Simulation summary

According to PBE0-D3(BJ)//ωB97X-D3(BJ), ion-pair production in the gas phase (e + MoFCl2 → MoCl2⁺ + F⁻ + e) (remark: not checked against measurements) has a thermodynamic threshold (T = 0 K) of 10.53 eV. At the CCSD(T)//ωB97X-D3(BJ) level, the gas-phase ion-pair formation e⁻ + SiH2(thf) → SiH2⁻ + THF⁺ + e⁻ (thf: tetrahydrofuran) (remark: not checked against measurements) shows a thermodynamic threshold (T = 0 K) of 9.27 eV. At the PBE0-D3(BJ)//ωB97X-D3(BJ) level, the gas-phase ion-pair formation e⁻ + Si(OtBu) → Si⁻ + OtBu⁺ (rearranged) + e⁻ (remark: not checked against measurements) shows a thermodynamic threshold (T = 0 K) of 8.94 eV. According to B2GP-PLYP-D3(BJ)//ωB97X-D3(BJ), ion-pair production in the gas phase (e + Si(GeH3)F3 → Si(GeH3)F2⁺ + F⁻ + e) (remark: not checked against measurements) has a thermodynamic threshold (T = 0 K) of 10.79 eV. At the r²SCAN-D4//ωB97X-D3(BJ) level, the gas-phase dissociative electron attachment e⁻ + InMeEt → InEt + CH3⁻ (remark: not checked against measurements) shows a thermodynamic threshold (T = 0 K) of 1.27 eV. According to PBE0-D3(BJ)//ωB97X-D3(BJ), the gas-phase ion-pair formation e⁻ + ZrMeF → ZrF⁺ + CH3⁻ + e⁻ (remark: not checked against measurements; a ground state's spin is unsure) has a thermodynamic threshold (T = 0 K) of 9.80 eV. According to B2GP-PLYP-D3(BJ)//ωB97X-D3(BJ), the gas-phase dissociative electron attachment e⁻ + ZrCl2(NMe2) → ZrCl2⁻ + NMe2 (remark: not checked against measurements) has a thermodynamic threshold (T = 0 K) of 2.76 eV. At the CCSD(T)//ωB97X-D3(BJ) level, the gas-phase ion-pair formation e⁻ + S(O)H2 → S(O)H⁺ + H⁻ + e⁻ (remark: not checked against measurements) shows a thermodynamic threshold (T = 0 K) of 11.59 eV.